Calculated properties

## (112̄0) NbMo₂CN₂ surface in P3m1, trigonal, film thickness 7.3 Å
r2SCAN results
electron work function: 4.34 eV

## Pb₃GeSi₃C₅ in P3m1, trigonal, neutral V_Pb (site 1 of 3), 36-atom simulation cell
HSE06 results
remark: doubtful
net spin magnetization integrated over the cell: 0.500 Bohr magnetons
largest local spin magnetic moment μ_spin: 0.098 Bohr magnetons

## MnSb (manganese antimonide), (11-20) film, thickness ~8 Å, Ti replacing the outermost Mn atoms
r2SCAN results
magnetization M: 1.19 μB per atom

## CaMnFeP₂ (calcium manganese iron phosphide) in I4̄m2, tetragonal, (100) slab, film thickness 3.8 Å
PBE results
remark: doubtful
electron work function: 3.55 eV